DFT results

Within harmonic transition-state theory on RPBE//rev-vdW-DF2, H split-off from the Ru(C₆H₆)(chd) adsorbate, leaving Ru(cyclo[CCHCHCHCHCH])(chd)* and H*, on Ru(0001) precoated with 7.5 CO per square nanometre (1.59 nm² cell, chd: 1,3-cyclohexadiene) (remark: the reactant is unbound in this method, so this means little) is found to have a log10 of the forward rate constant in s⁻¹ (200 °C) of 8.4, a log10 of the forward rate constant in s⁻¹ (300 °C) of 9.3 and a log10 of the forward rate constant in s⁻¹ (400 °C) of 10.0.
Within optB86b-vdW on r2SCAN geometries, Li diffusion via vacancies in RuTi in Pm3̄m (on Ti's site, paired with a vacancy of Ti) (remark: the same calculation in r2SCAN missed its lab check; may not be converged with the cell's size; an upper bound) is found to have an activation energy of diffusion at a fixed vacancy concentration of 3.13 eV.